At the PET-OMat-S (machine-learned potential) level, the neutral V(Si) defect (site 1 of 3) in trigonal Ta2TiSi3C6 (P3m1, No. 156) (36-atom host supercell, chemical potentials taken from the elemental phases) shows a formation energy of 5.34 eV. At the r2SCAN level, the orthorhombic Pb2SnS3(001) surface (Immm, No. 71) (film thickness 6.2 Å) shows a mean distance to the nearest neighbour of 2.848 Å, a distance between the film's outermost nuclei of 4.022 Å and a shortest distance between two atoms of 2.793 Å.